Task: estimate the HISS result for the neutral Na$_\text{In}$ defect in tetragonal NaCd$_2$InS$_4$ (space group I$\bar{4}$2m) (supercell size: 32 atoms).
Answer: calculated largest spacing between adjacent energy levels near the Fermi level 2.196 eV, calculated electronic gap between occupied and empty levels 0.034 eV, total magnetic moment per cell 2 μB and highest spin moment of any atom 0.360 μB

Task: estimate the MACE-MPA-0 (machine-learned potential) result for the (100) orthorhombic Ba$_2$SrAg surface (space group Pnma) (film thickness 8.5 Å).
Answer: γ$_{surf}$ 0.34 J m-2

Q: What does HSE give for L12 ZnPt$_3$?
A: The mean density of states in a window of roughly ±0.4 eV centred on E$_F$ is 0.631 states/eV per atom, the shear modulus (VRH average) is 81.14 GPa, the modulus of elasticity (Hill average) is 218.2 GPa, the elastic stiffness constant C$_{11}$ is 304.6 GPa, the elastic stiffness constant C$_{12}$ is 198.8 GPa and the elastic stiffness constant C$_{44}$ is 108.1 GPa.

Q: What does GGA-PBEsol give for the (10$\bar{1}$0) hexagonal LaPdCd surface (space group P$\bar{6}$2m) (film thickness 13.2 Å)?
A: The mean density of states in a window of roughly ±0.2 eV centred on E$_F$ is 0.799 states/eV per atom.

Task: estimate the HSE result for the (100) orthorhombic FePd$_3$Cu surface (space group Cmcm) (film thickness 7.8 Å) (remark: doubtful: the cells may be in different spin or electronic states, so their differences needn't come from the stated change).
Answer: mean density of states in a window of roughly ±0.2 eV centred on E$_F$ 0.252 states/eV per atom, degree of spin polarisation around E$_F$ -22.44 % and highest spin moment of any atom 3.784 μB

Q: What does r²SCAN give for tetragonal Zn$_4$SSe$_3$ (space group I$\bar{4}$2m)?
A: The lattice parameter along the a axis is 5.597 Å and the c lattice constant is 11.18 Å.

Q: What does GGA-PBEsol give for the Ag$_\text{Ru}$ defect in hexagonal Ru$_3$Pt (space group P6$_3$/mmc) (site fraction 1/18)?
A: The ΔE$_{sub}$ is 1.27 eV.

Q: What does LDA give for monoclinic Ba$_8$CuGa$_2$ (space group C2/m)?
A: The calculated bandgap is 0.00 eV.